First-principles data

At the DFT-PBEsol level, tetragonal MnFe2Ni (P4/mmm) (remark: doubtful) shows a bulk modulus K of 210 GPa. At the PET-MAD-S 1.6+D3(BJ) (machine-learned potential) level, 3R-LaCuO2 ((11-20) plane strained biaxially by -3%) shows an E_strain of 18.74 meV per atom and an average in-plane stress (tensile positive) of -5.788 GPa.